DFT results

LAK ΔSCF on r2SCAN geometries run on a-InGaZnO (In:Ga:Zn = 1:3:6), O atom (neighbours Zn at 1.85 Å (which has 3 O), Zn at 1.90 Å (4 O), Zn at 1.94 Å (4 O); 2.64 Å from the defect) at an O vacancy holding one H (charge +1; as H on metal; the missing O was bonded to 1 In, 1 Ga and 1 Zn; nearest metals Ga at 2.0 Å, Zn at 2.3 Å, In at 2.7 Å, Zn at 3.3 Å and Zn at 3.5 Å) (remark: not checked against measurements; a learned potential made the glass; includes a lasting rearrangement of the glass; without the cell's charged background, about 0.2 eV higher per unit of positive charge) finished: O 1s chemical shift in binding energy, referenced to the average of all O sites in the defect-free film = -0.08 eV
HSE06 ΔSCF on r2SCAN geometries run on Ga1 In1 O4 Zn1 in P2/m, complex of aluminum incorporated on the zinc sublattice and lithium incorporated on the zinc sublattice (Al_Zn–Li_Zn), Ga and Zn ordered in rows, charge 0, atom: O with 2 Ga at 1.87 to 2.03 Å, 1 Li at 1.96 Å and 1 Zn at 1.96 Å, 2.0 Å from the defect (remark: such values missed their lab check) finished: O 1s BE shift referenced to the same crystallographic site in the pristine host = -0.37 eV, ΔEB(O 1s) relative to the perfect-crystal O site average = -0.31 eV
RPBE ΔSCF on r2SCAN+rVV10 geometries run on (111)-oriented CoSi2 with a bare surface ending in the atomic planes Si, Co, Si, O atom (bonded to C and Si) of intact adsorbed Si(OEt)4, θ = 0.91 nm⁻² (remark: not checked against measurements; the hole is probably overscreened in this small cell) finished: core-level O 1s binding-energy shift (relative to O bonded to C and Si in gaseous Si(OEt)4, after adding the adsorbate-free surface's work function) = 0.01 eV
HSE06 ΔSCF run on SiO2 on polar 4H-SiC surfaces, O atom (bonded to 2 Si at 1.62 to 1.63 Å with an angle of 147°; 3.2 Å from the defect's centre; 3.8 Å into the amorphous SiO2 from the interface at the Si face (0001) of 4H-SiC) at a Si dangling bond (backed by three O) (charge 0; spin moment 1 μB; 4.6 Å into the amorphous SiO2 from the interface at the Si face (0001) of 4H-SiC) in a stack (remark: atoms' shifts narrowly missed their lab check; one small model of the interface; the mean of any spin-split line) finished: O 1s core-level shift relative to the same atom in the defect-free structure = -0.01 eV
HSE06 ΔSCF on r2SCAN+rVV10 geometries run on non-crystalline Al2O3 carrying 7.2 fluorine atoms per nm² of surface, O atom (bonded to H and C; donating an H bond to F) of intact adsorbed acetylacetone (enol), θ = 0.90 nm⁻² (remark: not checked against measurements; one small patch, and a learned potential made the glass; the surface is metastable, as it has a lower form) finished: core-level O 1s binding-energy shift (relative to O bonded to H and C in gaseous Hacac) = 1.16 eV
r2SCAN ΔSCF run on amorphous In-Ga-Zn oxide (In:Ga:Zn = 4:2:3), O atom (neighbours Ga at 1.91 Å (which has 4 O), Zn at 2.03 Å (4 O), In at 2.11 Å (4 O), In at 2.22 Å (5 O); 2.43 Å from the defect) at an O vacancy (charge +2; the missing O was bonded to 2 In, 1 Ga and 1 Zn; nearest metals In at 2.0 Å, Zn at 2.3 Å, Ga at 2.3 Å, In at 2.7 Å and In at 3.4 Å) (remark: not checked against measurements; a learned potential made the glass; the structure isn't a minimum in HSE06; without the cell's charged background, about 0.2 eV higher per unit of positive charge) finished: O 1s chemical shift in binding energy, referenced to the average of all O sites in the defect-free film = 0.76 eV
LAK ΔSCF on r2SCAN geometries run on amorphous In-Ga oxide (In:Ga = 3:1), O atom (of a hydroxyl; neighbours In at 2.19 Å (which has 6 O), In at 2.29 Å (6 O), In at 2.33 Å (6 O); H at 0.992 Å; 0.99 Å from the defect) at interstitial H (charge +1; as a hydroxyl; nearest metals In at 2.7 Å, In at 2.8 Å, In at 2.8 Å, In at 3.0 Å and In at 3.0 Å) (remark: a learned potential made the glass; includes a lasting rearrangement of the glass; without the cell's charged background, about 0.2 eV higher per unit of positive charge) finished: O 1s chemical shift in binding energy, referenced to the average of all O sites in the defect-free film = 1.13 eV
r2SCAN ΔSCF run on amorphous In-Ga-Zn oxide (In:Ga:Zn = 2:2:1), O atom (neighbours Ga at 1.79 Å (which has 4 O), In at 2.16 Å (5 O), In at 2.21 Å (5 O)), defect-free, quenched sample 5 (remark: not checked against measurements; a learned potential made the glass) finished: O 1s chemical shift in binding energy, referenced to the average of all O sites in the defect-free film = 0.01 eV
HSE06 ΔSCF on r2SCAN geometries run on a-InGaZnO (In:Ga:Zn = 2:1:3), O atom (neighbours Zn at 1.96 Å (which has 4 O), In at 2.05 Å (4 O), Zn at 2.13 Å (5 O), In at 2.15 Å (6 O); 3.6 Å from the defect) at an O vacancy holding one H (charge -1; as H on metal; the missing O was bonded to 1 In and 2 Zn; nearest metals Zn at 1.9 Å, Zn at 2.2 Å, In at 2.4 Å, In at 2.8 Å and Zn at 3.1 Å) (remark: not checked against measurements; a learned potential made the glass; it may ionize in a larger cell; metals trap two of the electrons, and in HSE06 such forms are almost never as stable as charge +1; without the cell's charged background, about 0.2 eV higher per unit of positive charge) finished: O 1s chemical shift in binding energy, referenced to the average of all O sites in the defect-free film = -0.90 eV
r2SCAN ΔSCF run on alpha-quartz SiO2 in P3221, complex of carbon incorporated on the silicon sublattice and lithium at an interstitial site (C_Si–Li_i), charge +1, atom: O with 1 C at 1.43 Å, 1 Si at 1.68 Å and 1 Li at 1.95 Å, 1.4 Å from the defect (remark: such values missed their lab check) finished: O 1s core-electron binding energy shift (ΔCEBE) relative to the pristine lattice = 1.65 eV, initial-state term of ΔEB(O 1s) (defective minus perfect crystal) = 1.89 eV, final-state term of the O 1s CLS (referenced to the defect-free bulk) = -0.24 eV
PBEsol ΔSCF on r2SCAN+rVV10 geometries run on clean hexagonal La2O3(0001), O atom (in CH3O; bonded to C, and to 3 La of the surface; accepting an H bond from O) of reacted MeOH (split into CH3O (on La) and H (on La and O)), θ = 0.83 nm⁻² (remark: not checked against measurements; other products may be lower; a little less sure, as it converged slowly) finished: O 1s CLS (ref. O bonded to H and C in MeOH gas) = -3.98 eV
HSE06 ΔSCF run on orthorhombic-phase (100) Hf0.5Zr0.5O2 on top of a-SiO2, O atom (bonded to 1 H at 0.96 Å, 1 Si at 1.67 Å and 1 Zr at 2.32 Å; bonded to the added H; 0.9 Å into the amorphous SiO2 from the interface) at interstitial H (charge +1; 1.4 Å into the amorphous SiO2 from the interface) in a stack (remark: atoms' shifts narrowly missed their lab check; one small model of the interface; the alloy is an ordered stand-in) finished: O 1s core-level shift relative to the same atom in the defect-free structure = 3.41 eV
r2SCAN ΔSCF run on amorphous oxide of Ga and Zn in the atomic ratio 1:1, O atom (neighbours Ga at 1.81 Å (which has 4 O), Ga at 1.93 Å (5 O), Zn at 1.94 Å (4 O)), sample 2, generated by quenching, no defect introduced (remark: not checked against measurements; a learned potential made the glass) finished: O 1s chemical shift in binding energy, referenced to the average of all O sites in the defect-free film = -0.26 eV
r2SCAN ΔSCF run on a-InGaZnO (In:Ga:Zn = 3:1:1), O atom (neighbours Ga at 1.87 Å (which has 4 O), Ga at 1.91 Å (4 O), In at 2.22 Å (6 O), In at 2.46 Å (6 O); 2.22 Å from the defect) at an O vacancy (charge +2; the missing O was bonded to 1 In and 2 Ga; nearest metals Ga at 2.0 Å, In at 2.1 Å, Ga at 2.3 Å, Zn at 2.7 Å and In at 3.4 Å) (remark: not checked against measurements; a learned potential made the glass; without the cell's charged background, about 0.2 eV higher per unit of positive charge) finished: O 1s chemical shift in binding energy, referenced to the average of all O sites in the defect-free film = 0.94 eV
PBEsol ΔSCF on r2SCAN+rVV10 geometries run on Si(100)-(2×1), with one F on each dimer atom, O atom (in C5H13AlO; bonded to C and Al, and to Si of the surface) of reacted AlMe2(OiPr) (turned into C5H13AlFO (with F from the slab, on Si)), coverage 0.85 per nm² (remark: not checked against measurements; other products may be lower) finished: O 1s CLS vs. the central O of C–O–Al in gaseous Me2AlOiPr = 1.73 eV
PBEsol ΔSCF on r2SCAN geometries run on monoclinic HfO2 in P21/c, gold incorporated on the hafnium sublattice (Au_Hf), charge +1, atom: O with 1 Au at 1.98 Å and 2 Hf at 2.10 to 2.13 Å, 2.0 Å from the defect (remark: such values missed their lab check; less sure, as charge may have moved towards the hole) finished: O 1s BE shift referenced to the same crystallographic site in the pristine host = 0.93 eV, ΔEB(O 1s) relative to the perfect-crystal O site average = 0.69 eV
HSE06 ΔSCF on HSE06+D3(BJ) geometries run on a-HfO2/1L-MoS2 heterostructure, O atom (bonded to 2 Hf at 1.89 to 2.07 Å with an angle of 144°; 0.0 Å from the defect's centre; 2.0 Å into the amorphous HfO2 from the interface) at an O dangling bond (backed by one Hf) (charge -1; 2.0 Å into the amorphous HfO2 from the interface) in a stack (remark: atoms' shifts narrowly missed their lab check; one small model of the interface) finished: O 1s core-level shift relative to the same atom in the defect-free structure = -1.55 eV
HSE06 ΔSCF on r2SCAN geometries run on beta-Ga2O3 in C2/m, Mg on Ga's site next to a vacancy of O, charge +1, on the O site with 4 Ga at 1.87 to 2.08 Å and the Ga site with 6 O at 1.94 to 2.08 Å, atom: O with 2 Ga at 1.81 Å and 1 Mg at 1.91 Å, 1.9 Å from the defect (remark: such values missed their lab check) finished: O 1s BE shift referenced to the same crystallographic site in the pristine host = -0.27 eV, ΔEB(O 1s) relative to the perfect-crystal O site average = -0.14 eV
r2SCAN ΔSCF run on baddeleyite (ZrO2), zirconium interstitial (Zr_i), charge 0, atom: O with 4 Zr at 2.14 to 2.22 Å, 2.2 Å from the defect (remark: such values missed their lab check) finished: O 1s BE shift referenced to the same crystallographic site in the pristine host = 0.12 eV, ΔEB(O 1s) relative to the perfect-crystal O site average = -0.10 eV, O 1s BE shift due to initial-state effects, relative to the same lattice site in the pristine bulk = 0.34 eV, final-state contribution to the O 1s core-level shift relative to the same site in the perfect crystal = -0.22 eV
PBEsol ΔSCF on r2SCAN geometries run on Mo(110)–amorphous Al2O3–Mo(110) junction with O added at an areal density of 6.2 nm⁻², O atom (bonded to 3 Al at 1.76 to 1.87 Å; 2.7 Å from the defect's centre; 3.7 Å into the amorphous Al2O3 from the electrode's outer plane) at an O vacancy (1.2 Å outside the electrode's outer plane) in a stack (remark: atoms' shifts narrowly missed their lab check; one small model of the interface; the stack has a lower, rebuilt form; the shift's zero is unsure by a few tenths of an eV) finished: O 1s BE shift (reference: mean peak position in defect-free amorphous Al2O3, 3–5.5 Å from the metal) = -0.29 eV, initial-state term of ΔEB(O 1s) relative to the mean EB at 3–5.5 Å from the metal in defect-free amorphous Al2O3 = -0.29 eV, final-state relaxation contribution to the O 1s BE shift relative to the average for atoms 3 to 5.5 Å from the metal in pristine amorphous Al2O3 = 0.00 eV
HSE06 ΔSCF run on SiO2 on Si0.75Ge0.25(110) strained to Si, O atom (bonded to 1 H at 1.00 Å and 2 Si at 1.74 Å; bonded to the added H; 2.6 Å into the amorphous SiO2 from the interface) at interstitial H (charge +1; 3.0 Å into the amorphous SiO2 from the interface) in a stack (remark: atoms' shifts narrowly missed their lab check; one small model of the interface) finished: O 1s core-level shift relative to the same atom in the defect-free structure = 3.62 eV
HSE06 ΔSCF on r2SCAN geometries run on rutile SnO2, tungsten incorporated on the tin sublattice (W_Sn), charge +2, atom: O with 1 W at 1.93 Å and 2 Sn at 2.17 to 2.18 Å, 1.9 Å from the defect (remark: such values missed their lab check) finished: O 1s core-electron binding energy shift (ΔCEBE) relative to the pristine lattice = 1.20 eV
PBEsol ΔSCF on HSE06 geometries run on HfO2 on Si(001), O atom (bonded to 3 Hf at 2.03 to 2.16 Å; 7.2 Å into the amorphous HfO2 from the interface) in a stack (remark: atoms' shifts narrowly missed their lab check; one small model of the interface) finished: ΔBE(O 1s) vs. the amorphous HfO2 interior mean = -0.20 eV, initial-state component of the oxygen 1s chemical shift from the mean peak position inside the amorphous HfO2 = -0.18 eV, O 1s binding-energy shift due to final-state effects (reference: average line inside the amorphous HfO2 film) = -0.02 eV
PBEsol ΔSCF on r2SCAN geometries run on bixbyite Y2O3, zinc incorporated on the yttrium sublattice (Zn_Y), charge -1, on the Y site with 6 O at 2.28 Å, atom: O with 3 Y at 2.22 to 2.29 Å and 1 Zn at 2.27 Å, 2.3 Å from the defect (remark: such values missed their lab check) finished: O 1s core-electron binding energy shift (ΔCEBE) relative to the pristine lattice = -0.61 eV